DFT results

KNa2GdI6 in R3 / r2SCAN+rVV10 / bulk modulus 16 GPa
Sm$_{2}$NiRh in #11 / r2SCAN meta-GGA / bulk modulus 83 GPa
ZrW$_{7}$S$_{16}$ in #160, (0001) facet / r2SCAN+rVV10 / surface energy 0.21 J/m2
La$_{2}$PdO$_{4}$ in #64 / r2SCAN meta-GGA / density 7.04 g/cm³ / energy above competing phases 24 meV/atom / cohesive energy 6.17 eV/atom [observed: La2PdO4 (I4/mmm): density 7.177 g/cm³ (powder, X-ray)]
Laves phase KBi$_{2}$, (311) facet / r2SCAN+rVV10 / surface energy 0.34 J/m2
KAlTe$_{2}$ in #140 / r2SCAN+rVV10 / formation energy -0.95 eV/atom
Sc$_{3}$AsS in #62 / r2SCAN meta-GGA / density 4.20 g/cm³ / energy above competing phases 11 meV/atom / cohesive energy 5.08 eV/atom / states at Fermi level 0.72 per eV per atom
Sr8HgBi5 in I-4 / DFT-LDA / density 6.67 g/cm³ / energy above competing phases 33 meV/atom / states at Fermi level 0.67 per eV per atom